## wurtz-stannite ZnAg2SiS4
LDA+U results
mean electron effective mass: 0.19 m_e

## SrBe2PAs in I4mm, #107
DFT-PBEsol results
mean electron effective mass: 0.60 m_e

## ScGaAlN3 in P-3m1
DFT-r2SCAN results
mean electron effective mass: 0.43 m_e

## InSb2O4Br in P4/mmm, #123
DFT-PBEsol results
mean electron effective mass: 0.23 m_e